{"compound": "BaCd₂O₃", "space_group": "P3̄m1, No. 164", "method": "optPBE-vdW", "remark": "doubtful", "m_h* (harmonic average over directions) [m_0]": 1.127}
{"compound": "TaIr5", "space_group": "Cmmm", "method": "DFT-LDA", "remark": "doubtful: it includes the strain energy of another functional's geometry", "E_f [eV/atom]": -0.41}